Compound	Space group	Method	Density of states within about 0.2 eV of the Fermi level [states/eV per atom]
PtCoNi₂Ge₂Si₂	Pm, no. 6	PBEsol	0.294